DFT results

Formula; Symmetry; Case; Method; Remark; Result; lab value
Sc2SeSTe; Cm; -; hybrid DFT (HSE06); -; calculated band gap 0.88 eV; -
Ti3SiO; Cmcm; -; DFT (r2SCAN); -; "a-axis lattice constant 3.140 Å; cell parameter along the b axis 10.37 Å; c-axis lattice parameter 7.955 Å"; -
In₂GaV₃C₃Ge₃; -; sheet; MS2; -; DOS within ~0.4 eV of E_F 0.490 states/eV per atom; -
BaIr₈P₄ (110); I4/m, No. 87; 22.0 Å slab; PET-OMat-S (machine-learned potential); -; surface formation energy 1.68 J/m²; -
MgY₆Ru₅ (001); Immm, No. 71; 21.6 Å slab; hybrid DFT (HSE06); -; electron work function 3.39 eV; -
RuI3; P63/mcm; neutral I-on-Ru antisite, 24-atom cell, I-rich; rVV10; doubtful: the reference from which the result counts may be unsound; ΔE_f -0.50 eV; -
SnGe₁₁; R3, No. 146; Si_Sn defect, 1 of 4 replaced; hybrid DFT (HSE06); -; DOS within ~0.4 eV of E_F 0.015 states/eV per atom; -
RuIrCuAl (110); P4mm, No. 99; 10.1 Å slab; DFT (LDA); -; DOS within ~0.2 eV of E_F 0.823 states/eV per atom; -
Ni4Zn; -; (110) film, about 12 Å thick ({210} on the underlying cubic axes), with Pt for the outermost Ni; DFT (r2SCAN); -; "DOS within ~0.2 eV of E_F 0.882 states/eV per atom; degree of spin polarisation around E_F -59.36 %; max. atomic spin moment m_s 0.699 Bohr magnetons"; -
VHfTaO₆; P4₂nm, No. 102; -; DFT (r2SCAN); -; magnetic moment per atom 0.22 μB per atom; -
Mg2ZnNiO4; Pm; -; HISS; -; volume per atom 11.7 Å3/atom; -
VWFe₂; -; (110) film, approx. thickness 8 Å, Ru instead of the outermost Fe; hybrid DFT (HSE06); -; electron work function 4.91 eV; -
SrCaAu₂Zn₂; P3̄m1, No. 164; -; DFT (r2SCAN); -; DOS within ~0.2 eV of E_F 0.541 states/eV per atom; -
Mg₃GaAlN₄; Cc, No. 9; Co_Al defect, 1 of 4 replaced; DFT (LDA); -; "M_tot per cell 4 Bohr magnetons; max. atomic spin moment m_s 2.437 Bohr magnetons"; -
YSc₄In₃N₈; C2/m, No. 12; P_N defect (next to 2 In, 2 Sc and 2 Y), 1 of 16 replaced; DFT-PBEsol; -; ΔE_sub 2.82 eV; -
Ti₂Mn₂Co₂GaAl; P4̄m2, No. 115; neutral Al_Co defect, calculated in a cell of 32 atoms; r2SCAN+rVV10; doubtful; "DOS within ~0.4 eV of E_F 0.779 states/eV per atom; degree of spin polarisation around E_F -33.67 %; M_tot per cell 29.73 Bohr magnetons; max. atomic spin moment m_s 3.472 Bohr magnetons"; -
Ti₄CuAg₅; Amm2, No. 38; -; HISS; -; magnetic moment per atom 0.52 μB per atom; -
HfZrBi (110); I4mm, No. 107; 13.2 Å slab; DFT-PBEsol; -; electron work function 3.87 eV; -
Ni2MnFe; C2; -; SevenNet-0 (machine-learned potential); -; formation energy 0.03 eV per atom; -
Ba₂SrAg; R3m, No. 160; neutral Hᵢ defect, calculated in a cell of 28 atoms; hybrid DFT (HSE06); -; DOS within ~0.4 eV of E_F 0.964 states/eV per atom; -
Fe₅Pt₂PdNi₂ (110); Pmmm, No. 47; 8.5 Å slab; HSE12s; doubtful: the cells may be in different spin or electronic states, so their differences needn't come from the stated change; "DOS within ~0.2 eV of E_F 0.294 states/eV per atom; degree of spin polarisation around E_F -23.67 %; max. atomic spin moment m_s 3.609 Bohr magnetons"; -
RuGa₂Al₆; P31m, No. 157; neutral V_Ga defect, calculated in a cell of 27 atoms; DFT (r2SCAN); -; "average outward movement of the atoms coordinating the defect site -0.084 Å; largest atomic shift in the host crystal 0.119 Å"; -
BaZn₂Sb₂; P3̄m1, No. 164; -; MGGAC; -; calculated E_g (direct) 0.453 eV; -
T2-Ta₅B₂Si; I4/mcm, No. 140; neutral B_Si defect, calculated in a cell of 32 atoms; DFT (r2SCAN); -; "average outward movement of the atoms coordinating the defect site -0.041 Å; largest atomic shift in the host crystal 0.058 Å"; -
W₂Se₃Te; -; S_Se defect (site 1 of 3) in a sheet, x_S = 8.33%; mBEEF; doubtful; ionization potential (IP) 5.43 eV; -
cadmium(II) telluride; -; -; DFT-PBEsol; -; "harmonic average of the effective mass of holes over crystal directions 0.140 mₑ; Γ-point frequency of the computational cell's topmost phonon branch 148.8 cm-1"; hole mass = 0.75 m_e (zincblende, 300 K)
FeAlO4; I41md; neutral O vacancy (next to 2 Al and 1 Fe), 36-atom cell; r2SCAN+rVV10; not the ground state; "M_tot per cell 18 Bohr magnetons; max. atomic spin moment m_s 2.962 Bohr magnetons"; -
BaTlAs (112̄0); P3m1, No. 156; 9.2 Å slab; PET-OMat-S (machine-learned potential); -; surface formation energy 0.36 J/m²; -
NbAu₂; P6/mmm, No. 191; -; HSE12; -; DOS within ~0.4 eV of E_F 0.232 states/eV per atom; -
HfPdSb; Pnma; (010) surface, 10.9 Å film; hybrid DFT (HSE06); -; electron work function 4.18 eV; -
AgCu9; C2/m; (010) surface, 3.6 Å film; DFT (r2SCAN); -; surface formation energy 1.61 J/m²; -
Ag6ZnSn2; Immm; -; hybrid DFT (HSE06); -; DOS within ~0.4 eV of E_F 0.288 states/eV per atom; -